DFT results

When melt-quenched amorphous (HfO₂)₀.₅₇(TiO₂)₀.₄₃ is calculated with DFT (r2SCAN) (remark: a learned potential made the glass), the static dielectric constant is 24.4.